DFT results

According to DFT-LDA, the Ruddlesden-Popper phase Ca$_3$Hf$_2$O$_7$ (at zero stress) (remark: not checked against measurements) has an energy relative to 2 perovskite CaHfO3 + 1 rock-salt CaO of 278.6 meV per formula unit.